amorphous InGaZnO4 (cooled at 270 K/ps), O atom (neighbours In at 2.02 Å (which has 5 O), In at 2.16 Å (5 O), In at 2.25 Å (5 O); 2.64 Å from the defect) at an O vacancy (charge +1; the missing O was bonded to 3 In and 1 Ga; nearest metals In at 2.1 Å, In at 2.3 Å, Ga at 2.7 Å, In at 2.8 Å and In at 3.6 Å) / HSE06 on r2SCAN geometries (remark: not checked against measurements; a learned potential made the glass; it may ionize in a larger cell; this form is never the stable one in HSE06) / isotropic ¹⁷O hyperfine constant a<sub>iso</sub>: -94.0 MHz / smallest-magnitude ¹⁷O A-tensor principal component: -82.0 MHz / intermediate-magnitude principal component of the oxygen-17 hyperfine interaction: -83.0 MHz / principal value of A(¹⁷O) with the largest magnitude: -117 MHz
clean Ru(0001), reaction C4H9S* + H2 → BuSH + H* at a full inhibitor layer of butanethiol (bound by BuSH → C4H9S* + ½ H2; 5.7 per nm²), 1.57 nm² surface unit cell / r2SCAN+rVV10 (remark: this method missed its lab check on layers' densities and losses) / ΔE<sub>rxn</sub> (separated reactants → adsorbed products): 0.46 eV / reaction energy including product desorption, relative to the separated reactants: 1.57 eV / energy required to desorb the gaseous product: 1.11 eV
NiSi (nickel monosilicide) (Pnma), S interstitial (S<sub>i</sub>), most stable site, S takes a site of Ni and pushes that atom out, S next to 2 Ni and 4 Si, host Ni displaced off the lattice sites, S taken from S2 gas / DFT-r2SCAN (remark: not checked against measurements) / E<sub>sol</sub> (no ZPE): 2.96 eV / solution energy E<sub>sol</sub> including zero-point energy: 2.99 eV
step in which adsorbed MoO<sub>2</sub>(CH<sub>3</sub>)I and adsorbed H react to give adsorbed MoO<sub>2</sub>I and adsorbed CH<sub>4</sub> on Mo(110) / harmonic transition-state theory on rev-vdW-DF2 (remark: this method missed its lab check on barriers; a bond is so stretched that an adsorbate may be little more than its pieces; the saddle is only one stage's, and another may be higher; DFT didn't follow the whole path) / base-10 logarithm of the per-site reverse rate constant in s⁻¹ at 300 °C and unit coverages: 6.8
bare TiN(100), reaction Mo(NtBu)2(NMe2)2 → Mo(NtBu)2(NMe2)* + NMe2* (Mo(NtBu)2(NMe2)2 = bis(tert-butylimido)bis(dimethylamido)molybdenum) at a full inhibitor layer of 3-hexyne (bound by hexyne → C6H9* + ½ H2; 2.8 per nm²), 1.78 nm² cell / r2SCAN+rVV10 (remark: not checked against measurements; an unconfirmed saddle; its electronic state is in doubt; the inhibitors move aside, over an unknown barrier) / TS energy relative to separated reactants: 1.44 eV / activation energy from the adsorbed state: 2.22 eV / transition-state destabilization by the inhibitor (positive if raised), inhibited minus uninhibited surface at their respective best sites: 4.46 eV
gaseous GaMe2(NEtMe), name: (ethylmethylamido)dimethylgallium / ωB97X-D3(BJ) / ZPE: 4.981 eV
non-crystalline In–Ga–Zn oxide with [In]:[Ga]:[Zn] = 4:1:1, Zn atom (neighbours O at 1.86, 1.86 and 2.01 Å; nearest metal In at 3.02 Å; 2.51 Å from the defect) at an O vacancy (charge +2; the missing O was bonded to 3 In and 1 Zn; nearest metals In at 2.4 Å, In at 2.4 Å, In at 2.5 Å, Zn at 2.5 Å and Zn at 3.2 Å) / HSE06 ΔSCF on r2SCAN geometries (remark: not checked against measurements; a learned potential made the glass; without the cell's charged background, about 0.2 eV higher per unit of positive charge) / Zn 2p binding energy relative to the average for zinc in the defect-free film: 0.38 eV
amorphous HfO2 with 6.7 OH per nm², N atom (in C8H25HfN4; bonded to 2 C and Hf, and to Hf of the surface) of reacted Hf(NMe2)4 (turned into C8H25HfN4 (with H from the slab, on Hf and O)), coverage 0.84 per nm² / r2SCAN on r2SCAN+rVV10 geometries (remark: one small patch, and a learned potential made the glass; other products may be lower) / Q<sub>Bader</sub> of N (ground state): -1.29 e / N Bader charge (core-hole state, incl. hole charge): -1.20 e / number of electrons gained by the adsorbate on core-hole formation from Bader analysis, which overestimates the charge transfer: 0.17
Ni<sub>5</sub>Al<sub>3</sub> (Cmmm), at the r2SCAN equilibrium geometry, lattice constants ordered c < a < b / HSE06 + Boltzmann transport with a constant relaxation time (remark: the same calculation in r2SCAN missed its lab check on Hall coefficients for a constant mean free path) / low-field Hall coefficient R<sub>0</sub> for H ∥ a at T = 295 K: -0.391 ×10⁻¹⁰ m³/C / normal Hall coefficient at 295 K (low field along b, negative for n-type conduction): -2.50 ×10⁻¹⁰ m³/C / ordinary Hall resistivity per unit field ρ<sub>H</sub>/B at 295 K for weak B along c (negative for electron-like conduction): -0.390 ×10⁻¹⁰ m³/C / ordinary R<sub>H</sub> at 295 K (low-field limit, directional average, negative if electron-like): -1.09 ×10⁻¹⁰ m³/C
SF<sub>6</sub> adsorbed on a freestanding MoS<sub>2</sub> monolayer with one S vacancy per 16 top-layer S sites, undissociated, 0.72 molecules/nm² / r2SCAN+rVV10 / Q<sub>Bader</sub>(adsorbate), net: -0.04 e / vacuum level shift ΔE<sub>vac</sub> due to adsorption: -0.05 eV
GaAs (gallium arsenide), O dopant on an As site (O<sub>As</sub>), +1 charge state, excluding phonon scattering by free carriers / PBEsol (partly with r2SCAN force constants) + T-matrix and Boltzmann transport (remark: the same calculation in r2SCAN missed its lab check on dopants that give free carriers; the defect's scattering is probably a little low) / threshold defect concentration (10% decrease in lattice thermal conductivity κ<sub>lat</sub>, 300 K): 5e+18 cm^-3 / threshold defect concentration (50% decrease in lattice thermal conductivity κ<sub>lat</sub>, 300 K): 9.1e+19 cm^-3
third intermediate in the aqueous cleavage of the Si-N bond of Si(NHSiH3)2F-NHSiH3 (a cluster model of silicon nitride) by HF with H3O⁺, 3 further explicit waters, etchant at 1 mol/L, its parts already together, associative path; at this point: adduct / ωB97M-V/SMD//B3LYP-D4 / Wiberg bond order between the central Si and the leaving N: 0.84 / intrinsic atomic orbital partial charge on the central silicon atom: 1.87 e / charge of the departing N atom in the intrinsic atomic orbital basis: -1.17 e
loss of H⁻ from C<sub>2</sub>H<sub>5</sub>Cl on gas-phase electron attachment to leave neutral CH<sub>2</sub>ClCH<sub>2</sub>, parent molecule: chloroethane / B2GP-PLYP-D3(BJ)//ωB97X-D3(BJ) (remark: not checked against measurements) / thermochemical threshold E<sub>th</sub>(0 K): 3.70 eV
amorphous In-Ga-Zn oxide (In:Ga:Zn = 2:1:1), O atom (bonded to 2 In, 1 Ga and 1 Zn; to 1 In, 1 Ga and 1 Zn without the defect; 2.54 Å from the defect) at an O vacancy holding one H (charge -1; as H on metal; the missing O was bonded to 1 In, 1 Ga and 1 Zn; nearest metals In at 2.2 Å, In at 2.6 Å, Ga at 3.3 Å, Zn at 3.6 Å and Ga at 3.8 Å) / LAK on r2SCAN geometries (remark: such values missed their lab check; a learned potential made the glass; it may ionize in a larger cell; metals trap two of the electrons, and in HSE06 such forms are almost never as stable as charge +1; includes a lasting rearrangement of the glass) / C_Q(¹⁷O): -3.26 MHz
gaseous InI3 in the saturated vapor over solid In2I6, molecular crystal, space group P21/c, 2 formula units per primitive cell, hypothetical packing copied from the Ga analogue / PBE0-D4//rev-vdW-DF2 (remark: the same calculation in rev-vdW-DF2 missed its lab check on differences between like compounds; melting and decomposition are ignored; the real compound may be bridged, and far less volatile) / mole fraction at the temperature giving a vapor pressure of 1 Torr: 0.64
gas-phase dissociation HfCl(NMe2)⁻ → HfCl⁻ + NMe2 / ωB97M-V//ωB97X-D3(BJ) (remark: not checked against measurements) / dissociation energy (T = 0 K): 4.26 eV